Calculated properties

## dried a-SiO2 with strained, exposed Si atoms and 1.4 free OH groups per nm², C atom (bonded to H, O and C) of intact adsorbed butanal, coverage 0.69 per nm²
r²SCAN+rVV10 results
remark: one small patch, and a learned potential made the glass; the surface is metastable, as it has a lower form; at best metastable, as a reacted form is lower
bonded C–H distance: 1.10 Å
bonded C–O distance: 1.24 Å
length of the C–C bond: 1.46 Å
height above the topmost non-hydrogen atom of the adsorbate-free surface: 1.0 Å